In experiments on unstrained Ga2 Y1 (C32, P6/mmm), the band gap is 0 eV (a metal, no gap). Within hybrid DFT (HSE06), Ga2 Y1 (P63/mmc) (with the lattice vectors of CaGa2) is found to have a theoretical Eg of 0.00 eV.

Within r2SCAN+rVV10, Al1 Co3 Ni2 (P3m1) is found to have a net magnetization of 1.05 μB per atom.

Ba2Mn2FeCoP4 (C222) was studied in PET-OMAD-S (machine-learned potential) (remark: without LO-TO splitting), where its highest optical phonon frequency at Γ equals 428 cm^-1.

PtZr2S3Se3 (P3m1) was studied in HSEsol, where its theoretical minimum direct energy gap equals 1.598 eV.

ordered Cu2CdSi0.5Ge0.5S4 (Pm) was studied in DFT-PBEsol (remark: without LO-TO splitting), where its highest optical phonon frequency at Γ equals 496 cm^-1.

Within DFT-PBEsol, Mg2 O7 Si2 Sr1 (Imm2) is found to have an average electron effective mass of 0.40 m_e.

Au1 Cl1 I1 Na1 (R3m) was studied in DFT-PBEsol, where its elastic stiffness coefficient c44 equals 0.58 GPa.

Within DFT-PBEsol, C1 Ge1 Si2 (P3m1) ((0001) biaxial strain, ε∥ = +2.4%, ε⊥ = 0) is found to have a phonon-induced electrical resistivity parallel to the basal plane at room temperature of 58.27 uOhm cm, a phonon resistivity ρph parallel to c at room temperature of 156.3 uOhm cm, a λe-ph of 0.723 and a 300 K electron mean free path of 3.939 nm.

Within DFT (r2SCAN), N1 Nb1 V1 (P4/nmm) is found to have an E_form of -1.00 eV atom⁻¹.

Cu2 Na1 P1 Se4 (I-42m) was studied in r2SCAN+D3(BJ), where its average electron effective mass equals 0.20 m_e.

Bi1 Sb1 Se1 Te2 (P2/m) (uniaxial strain ∥ [010]: -0.75%) was studied in r2SCAN+D3(BJ) (remark: without LO-TO splitting), where its highest optical phonon frequency at Γ equals 173 cm^-1.

Mg2ZnO3 (Cmc21) was studied in DFT (r2SCAN), where its volume per atom equals 11.8 Å³/atom.

Au1 Co4 Sc1 (F-43m) was studied in DFT-PBEsol, where its theoretical Eg equals 0.00 eV.

Ba2 Hg1 O3 (R-3m) was studied in SCAN+rVV10, where its orientationally averaged effective hole mass (harmonic average) equals 1.786 m_e.

Hf1 S2 Te2 W1 (P-6m2) was studied in rev-vdW-DF2, where its E_form equals -0.84 eV atom⁻¹.

Ag2 Pb1 Se2 (I4/mmm) was studied in MS0 (remark: doubtful), where its average electron effective mass equals 0.10 m_e.